Compound & Space group & Functional & Shear modulus of elasticity [GPa] & Young's modulus (Y) [GPa] \\
\hline
ordered GeTe$_{0.125}$Se$_{0.875}$ & P-1 & r²SCAN+D4 & 18 & 43 \\
MoHg$_{3}$Mg$_{8}$S$_{12}$ & P1 & r2SCAN & 17 & 47 \\
In$_{2}$Y$_{5}$O$_{2}$ & Imma & r²SCAN+rVV10 & 36 & 93 \\
pyrochlore Ru$_{2}$Ca$_{2}$O$_{7}$ & - & r2SCAN & 95 & 240 \\
double perovskite WMnNdNaO$_{6}$ & - & r²SCAN+U & 58.2 & 152 \\
Hf$_{8}$C$_{4}$N & R-3m & r2SCAN & 88 & 224 \\
Ti$_{2}$ZrBa$_{3}$O$_{9}$ & P6$_{3}$/mmc & r2SCAN & 79 & 201 \\
Y$_{2}$Se$_{5}$O$_{13}$ & P-1 & r²SCAN+rVV10 & 24 & 60 \\
ε-tricopper antimonide & Pmmn & r2SCAN & 25 & 70 \\
La12Ni6Al & Im-3 & r2SCAN & 13 & 35 \\
Al$_{4}$RhLu$_{2}$Si$_{2}$ & I4/mmm & r2SCAN & 65 & 162 \\
tetragonal Nb$_{3}$Si & - & r²SCAN+rVV10 & 79 & 209 \\
AlFe$_{8}$Ta$_{3}$ & P3m1 & r2SCAN & 97 & 247 \\
V$_{6}$SiC$_{3}$ & P2$_{1}$/m & r2SCAN & 123 & 316 \\
WLa$_{2}$N$_{3}$ & C2/m & r2SCAN & 89 & 227 \\
VMnO$_{4}$ & C2/c & r²SCAN+U & 50 & 122 \\